c-indium oxide, O_i, lowest-energy structure taken separately for each charge
functional: DFT-r2SCAN
remark: the supercell may bias an open shell's anisotropy; not checked against measurements
minimum dE_f/dε over defect orientations for biaxial tensile strain in the (001) plane, q = +1, EF at the VBM: -128 meV/%
(dE_f/dε_∥)_max over orientations, (001) biaxial strain, tension positive, q = +1, EF = E_VBM: -55 meV/%
minimum ∂E_form/∂ε over orientations, uniaxial tension along [110] with lateral relaxation, charge state +1, Fermi level at Ev: -71 meV/%
maximum strain derivative of the defect formation energy over orientations, uniaxial tension along [110], charge state +1, Fermi level at the VBM: -8 meV/%

α-Al2O3 (R-3c), Au on Al's site, in its lowest form at each charge
functional: DFT-HSE06
remark: the supercell may bias an open shell's anisotropy; not checked against measurements
strain derivative of the defect formation energy, dE_f/dε, for biaxial tension in the (001) plane, q = -1, EF at the VBM: -463 meV/%
minimum ∂E_form/∂ε over orientations, uniaxial tension along [100] with lateral relaxation, charge state -1, Fermi level at Ev: -195 meV/%
maximum strain derivative of the defect formation energy over orientations, uniaxial tension along [100], charge state -1, Fermi level at the VBM: -133 meV/%

alpha-quartz silica (P3221), C_Si–Cu_i center, lowest-energy structure taken separately for each charge
functional: DFT-HSE06
remark: the supercell may bias an open shell's anisotropy; not checked against measurements
strain derivative of the defect formation energy, dE_f/dε, for biaxial tension in the (001) plane, q = +2, EF at the VBM: 33 meV/%
minimum ∂E_form/∂ε over orientations, uniaxial tension along [100] with lateral relaxation, charge state +2, Fermi level at Ev: -7 meV/%
maximum strain derivative of the defect formation energy over orientations, uniaxial tension along [100], charge state +2, Fermi level at the VBM: 44 meV/%

A-lanthanum oxide, N_O–N_O center, lowest-energy structure taken separately for each charge
functional: DFT-r2SCAN
remark: the supercell may bias an open shell's anisotropy; not checked against measurements
strain derivative of the defect formation energy, dE_f/dε, for biaxial tension in the (001) plane, q = +3, EF at the VBM: 71 meV/%
minimum ∂E_form/∂ε over orientations, uniaxial tension along [100] with lateral relaxation, charge state +3, Fermi level at Ev: -23 meV/%
maximum strain derivative of the defect formation energy over orientations, uniaxial tension along [100], charge state +3, Fermi level at the VBM: 77 meV/%

rutile tin dioxide, C_O, lowest-energy structure taken separately for each charge
functional: DD-r²SCAN
remark: the supercell may bias an open shell's anisotropy; not checked against measurements
strain derivative of the defect formation energy, dE_f/dε, for biaxial tension in the (001) plane, q = -1, EF at the VBM: -134 meV/%
strain coefficient of the formation energy for uniaxial stress along [100], tension positive, charge state q = -1, EF = VBM: -27 meV/%

Si2N2O (Cmc21), Cr on Si's site, in its lowest form at each charge
functional: DFT-HSE06
remark: the supercell may bias an open shell's anisotropy; not checked against measurements
dE_f/dε for biaxial strain in the (001) plane, tension positive, q = 0: -102 meV/%
slope of defect formation energy vs. axial tensile strain, uniaxial stress in the [100] direction, q = 0: -59 meV/%

baddeleyite-type hafnium oxide, V_O–V_O center, lowest-energy structure taken separately for each charge
functional: DFT-r2SCAN
remark: the pair may not be bound; the supercell may bias an open shell's anisotropy; not checked against measurements
strain derivative of the defect formation energy, dE_f/dε, for biaxial tension in the (001) plane, q = +3, EF at the VBM: 53 meV/%
strain coefficient of the formation energy for uniaxial stress along [100], tension positive, charge state q = +3, EF = VBM: 94 meV/%

HfSiO4 (I41/amd), vacancy of O next to a vacancy of Si, in its lowest form at each charge
functional: DFT-HSE06
remark: the supercell may bias an open shell's anisotropy; not checked against measurements
strain derivative of the defect formation energy, dE_f/dε, for biaxial tension in the (001) plane, q = -3, EF at the VBM: -93 meV/%
minimum ∂E_form/∂ε over orientations, uniaxial tension along [100] with lateral relaxation, charge state -3, Fermi level at Ev: -45 meV/%
maximum strain derivative of the defect formation energy over orientations, uniaxial tension along [100], charge state -3, Fermi level at the VBM: -43 meV/%

InGaZnO4 (IGZO) (P2/m), Li_Zn–Zn_Ga center, cation-ordered cell, minimum-energy defect configuration for every charge state
functional: DFT-HSE06
remark: the supercell may bias an open shell's anisotropy; not checked against measurements
strain derivative of the defect formation energy, dE_f/dε, for biaxial tension in the (001) plane, q = +1, EF at the VBM: 21 meV/%
strain coefficient of the formation energy for uniaxial stress along [100], tension positive, charge state q = +1, EF = VBM: 5 meV/%

monoclinic zirconia, V_O–H_i center, lowest-energy structure taken separately for each charge
functional: DFT-HSE06
remark: the supercell may bias an open shell's anisotropy; not checked against measurements
strain derivative of the defect formation energy, dE_f/dε, for biaxial tension in the (001) plane, q = -2, EF at the VBM: -178 meV/%
strain coefficient of the formation energy for uniaxial stress along [100], tension positive, charge state q = -2, EF = VBM: -99 meV/%

beta-Ga2O3 (C2/m), Mg on Ga's site, in its lowest form at each charge
functional: HSEsol
remark: the supercell may bias an open shell's anisotropy; not checked against measurements
dE_f/dε for biaxial strain in the (001) plane, tension positive, q = 0: -60 meV/%
slope of defect formation energy vs. axial tensile strain, uniaxial stress in the [100] direction, q = 0: -14 meV/%

B1 magnesium oxide, Pb_Mg, lowest-energy structure taken separately for each charge
functional: DFT-r2SCAN
remark: the supercell may bias an open shell's anisotropy; not checked against measurements
strain derivative of the defect formation energy, dE_f/dε, for biaxial tension in the (001) plane, q = +1, EF at the VBM: -233 meV/%
strain coefficient of the formation energy for uniaxial stress along [110], tension positive, charge state q = +1, EF = VBM: -110 meV/%

beta-silicon nitride, Pt_i, lowest-energy structure taken separately for each charge
functional: DD-r²SCAN
remark: the supercell may bias an open shell's anisotropy; not checked against measurements
strain derivative of the defect formation energy, dE_f/dε, for biaxial tension in the (001) plane, q = +1, EF at the VBM: -129 meV/%
minimum ∂E_form/∂ε over orientations, uniaxial tension along [100] with lateral relaxation, charge state +1, Fermi level at Ev: -114 meV/%
maximum strain derivative of the defect formation energy over orientations, uniaxial tension along [100], charge state +1, Fermi level at the VBM: 47 meV/%

cuprite cuprous oxide, H_i, lowest-energy structure taken separately for each charge
functional: DFT-r2SCAN
remark: the supercell may bias an open shell's anisotropy; not checked against measurements
lowest (most negative or least positive) strain derivative of the formation energy among defect orientations, (001) biaxial tension, q = 0: -19 meV/%
largest (most positive or least negative) strain derivative of the formation energy among defect orientations, (001) biaxial tension, q = 0: 27 meV/%
strain derivative of the defect formation energy for uniaxial stress along [110] (tensile strain positive), charge state 0, minimum over defect orientations: -4 meV/%
strain derivative of the defect formation energy for uniaxial stress along [110] (tensile strain positive), charge state 0, maximum over defect orientations: 6 meV/%

HfZrO4 (Pc), Pt on Hf's site, an ordered alloy, in its lowest form at each charge
functional: DD-r²SCAN
remark: the supercell may bias an open shell's anisotropy; not checked against measurements
strain derivative of the defect formation energy, dE_f/dε, for biaxial tension in the (001) plane, q = -1, EF at the VBM: 22 meV/%
strain coefficient of the formation energy for uniaxial stress along [100], tension positive, charge state q = -1, EF = VBM: 7 meV/%

anatase titanium dioxide, Ni_Ti, lowest-energy structure taken separately for each charge
functional: DD-r²SCAN
remark: the supercell may bias an open shell's anisotropy; not checked against measurements
strain derivative of the defect formation energy, dE_f/dε, for biaxial tension in the (001) plane, q = -2, EF at the VBM: -172 meV/%
strain coefficient of the formation energy for uniaxial stress along [100], tension positive, charge state q = -2, EF = VBM: -69 meV/%

C-type yttrium oxide, V_O, lowest-energy structure taken separately for each charge
functional: DD-r²SCAN
remark: the supercell may bias an open shell's anisotropy; not checked against measurements
minimum dE_f/dε over defect orientations for biaxial tensile strain in the (001) plane, q = +1, EF at the VBM: -10 meV/%
(dE_f/dε_∥)_max over orientations, (001) biaxial strain, tension positive, q = +1, EF = E_VBM: -8 meV/%
minimum ∂E_form/∂ε over orientations, uniaxial tension along [110] with lateral relaxation, charge state +1, Fermi level at Ev: -14 meV/%
maximum strain derivative of the defect formation energy over orientations, uniaxial tension along [110], charge state +1, Fermi level at the VBM: 8 meV/%

bixbyite scandium oxide, V_O–V_O center, lowest-energy structure taken separately for each charge
functional: DD-r²SCAN
remark: the supercell may bias an open shell's anisotropy; not checked against measurements
minimum dE_f/dε over defect orientations for biaxial tensile strain in the (001) plane, q = +1, EF at the VBM: -14 meV/%
(dE_f/dε_∥)_max over orientations, (001) biaxial strain, tension positive, q = +1, EF = E_VBM: 1 meV/%
minimum ∂E_form/∂ε over orientations, uniaxial tension along [110] with lateral relaxation, charge state +1, Fermi level at Ev: -33 meV/%
maximum strain derivative of the defect formation energy over orientations, uniaxial tension along [110], charge state +1, Fermi level at the VBM: 34 meV/%

argutite (germanium dioxide), Ga_Ge, lowest-energy structure taken separately for each charge
functional: DD-r²SCAN
remark: the supercell may bias an open shell's anisotropy; not checked against measurements
dE_f/dε for biaxial strain in the (001) plane, tension positive, q = 0: -83 meV/%
slope of defect formation energy vs. axial tensile strain, uniaxial stress in the [100] direction, q = 0: -22 meV/%

ZrSiO4 (I41/amd), vacancy of O next to interstitial H, in its lowest form at each charge
functional: DFT-HSE06
remark: the supercell may bias an open shell's anisotropy; not checked against measurements
strain derivative of the defect formation energy, dE_f/dε, for biaxial tension in the (001) plane, q = -2, EF at the VBM: 15 meV/%
minimum ∂E_form/∂ε over orientations, uniaxial tension along [100] with lateral relaxation, charge state -2, Fermi level at Ev: -32 meV/%
maximum strain derivative of the defect formation energy over orientations, uniaxial tension along [100], charge state -2, Fermi level at the VBM: 46 meV/%

CaF2 (calcium fluoride) (Fm-3m), H_i–H_i center, lowest-energy structure taken separately for each charge
functional: DFT-HSE06
remark: the pair may not be bound; not checked against measurements
minimum dE_f/dε over defect orientations for biaxial tensile strain in the (001) plane, q = +2, EF at the VBM: -202 meV/%
(dE_f/dε_∥)_max over orientations, (001) biaxial strain, tension positive, q = +2, EF = E_VBM: -107 meV/%
minimum ∂E_form/∂ε over orientations, uniaxial tension along [110] with lateral relaxation, charge state +2, Fermi level at Ev: -128 meV/%
maximum strain derivative of the defect formation energy over orientations, uniaxial tension along [110], charge state +2, Fermi level at the VBM: 23 meV/%